With vdW-DF-cx, we obtain for the La-Ag-Al compound La<sub>2</sub>Ag<sub>3</sub>Al (Fmmm, #69) ([001]–[010] shear strain: +6.75%) a mean density of states in a window of roughly ±0.4 eV centred on E<sub>F</sub> of 0.812 states/eV per atom.